DFT-r2SCAN gives oxygen vacancy near the Al2O3/Al0.25Ga0.75N(0001) interface (2.9 Å into the amorphous Al2O3 from interface 2, the N face, (000-1), of Al0.25Ga0.75N against Al2O3, at a site bonded to 3 Al) (remark: one site in one model; a metastable level in HSE06; the same calculation in HSE06 missed its lab check) a transition level above valence band of Al0.25Ga0.75N (+1/0) of 1.10 eV.
DFT-HSE06 gives an N vacancy close to the Si3N4/Al0.25Ga0.75N interface for the two polar orientations of Al0.25Ga0.75N (4.0 Å into the amorphous Si3N4 from interface 2, the N face, (000-1), of Al0.25Ga0.75N against Si3N4, at a site bonded to 3 Si) (remark: one site in one model; not converged with the cell's size; this method missed its lab check) a transition level above valence band of Al0.25Ga0.75N (+3/+1) of 2.00 eV, a transition level below conduction band of Al0.25Ga0.75N (+3/+1) of 1.72 eV, a transition level above valence band of amorphous Si3N4 (+3/+1) of 1.35 eV and a transition level below conduction band of amorphous Si3N4 (+3/+1) of 3.09 eV.
HISS predicts that a Ga dangling bond (backed by three N) with Si in place of the Ga near the interface of SiO2 on the polar faces of Al0.25Ga0.75N (0.6 Å into the Al0.25Ga0.75N from interface 1, the metal face, (0001), of Al0.25Ga0.75N against SiO2) (remark: one site in one model; the same calculation in HSE06 missed its lab check) has a transition level above valence band of Al0.25Ga0.75N (+1/0) of 3.52 eV.